{"compound": "CO2", "space_group": "P6222", "method": "GLLB-SC", "remark": "doubtful", "directionally averaged hole effective mass (harmonic mean) [m_e]": 1.782}